Q: What does HSE06 hybrid DFT give for YGaGeO5 [C2/c, No. 15]?
A: The calculated direct band gap is 5.03 eV.

Q: What does HSE06 hybrid DFT give for RbPb2F5 [I4/mcm, No. 140]?
A: The calculated direct band gap is 5.26 eV.

Task: estimate the r²SCAN+D3 result for Rb2LaBrF4 [P4/mmm, No. 123].
Answer: calculated direct band gap 5.09 eV

Q: What does HSE06 hybrid DFT give for NaLuO2 [Fd-3m, No. 227]?
A: The calculated direct band gap is 5.64 eV.

Q: What does HSE06 hybrid DFT give for zinc hexafluorostannate (ZnSnF6) [R-3, No. 148]?
A: The calculated direct band gap is 6.36 eV and the calculated E_g^SOC is 6.36 eV.

Q: What does HSE06 hybrid DFT give for NiPdO4 [P2/m, No. 10]?
A: The calculated direct band gap is 2.50 eV.

Q: What does HSE06 hybrid DFT give for AgPo2I [P21/c]?
A: The calculated direct band gap is 1.44 eV.

Q: What does HSE06 hybrid DFT give for Cs4GeO4 [P-1, No. 2]?
A: The calculated direct band gap is 4.27 eV.